DFT results

Cu3GeSe4 (I-42m, #121) was studied in r2SCAN, where its occupied Se 4p band center relative to the Fermi level equals -3.59 eV.
La6As3TeSe2 (C2/m, #12) was studied in r²SCAN+rVV10, where its occupied Se 4p band center relative to the Fermi level equals -4.16 eV.
BiSn4TeSe2 (P2/m, #10) was studied in r²SCAN+rVV10, where its occupied Se 4p band center relative to the Fermi level equals -3.30 eV.
La6BiSb2As3 (C2/m, #12) was studied in r²SCAN+rVV10, where its occupied As 4s band center relative to the Fermi level equals -9.83 eV, its electron occupation of the 4p subshell per arsenic atom equals 3.9 and its occupied As 4p band center relative to the Fermi level equals -1.88 eV.
CsFeUSe3 (Cmcm) was studied in r²SCAN+rVV10, where its occupied U 5f band center relative to the Fermi level equals -0.97 eV, its electron occupation of the 4p subshell per selenium atom equals 4.6 and its occupied Se 4p band center relative to the Fermi level equals -3.43 eV.
Within r2SCAN, RaCoAm2S5 (I4/mcm) is found to have an occupied S 3p band center relative to the Fermi level of -2.75 eV.
CuMgSbSe3 (P21/m) was studied in r2SCAN, where its occupied Se 4p band center relative to the Fermi level equals -3.92 eV.
Within r2SCAN, BaLaCo4P4 (P4/mmm, #123) is found to have an occupied Co 3d band center relative to the Fermi level of -2.29 eV, an electron occupation of the 3p subshell per phosphorus atom of 3.9 and an occupied P 3p band center relative to the Fermi level of -4.33 eV.
Within r²SCAN+rVV10, PtSn5Se4 (I4/mmm, #139) is found to have an occupied Se 4p band center relative to the Fermi level of -3.69 eV.
Within r2SCAN, skutterudite EuRu4Sb12 is found to have an occupied Sb 5s band center relative to the Fermi level of -9.04 eV, an electron occupation of the 5p subshell per antimony atom of 3.2 and an occupied Sb 5p band center relative to the Fermi level of -2.76 eV.
Y6RhP2S3 (C2/m, #12) was studied in r2SCAN, where its occupied S 3p band center relative to the Fermi level equals -4.98 eV.
Ba2GeBiAs (P21/m, #11) was studied in r²SCAN+rVV10, where its occupied Bi 6s band center relative to the Fermi level equals -10.70 eV, its electron occupation of the 6p subshell per bismuth atom equals 4.0, its occupied Bi 6p band center relative to the Fermi level equals -2.02 eV, its electron occupation of the 4s subshell per arsenic atom equals 1.7, its occupied As 4s band center relative to the Fermi level equals -10.09 eV and its electron occupation of the 4p subshell per arsenic atom equals 4.5.